Calculated properties

Formula & Case & Theory & TS Rh···C distance (bond cleavage) [Å] & Magnitude of the TS imaginary frequency with the slab atoms held fixed [cm^-1] & net Bader charge of the adsorbate at the transition state [e] & Zero-point vibrational energy correction to the forward reaction barrier [eV] \\
\hline
the reaction RhCp(CO)2* → RhCp(CO)* + CO* on Rh(111) precovered with 1.9 (Cp) per nm² & 1.57 nm² cell & rev-vdW-DF2 & 2.58 & 114 & -0.31 & -0.01 \\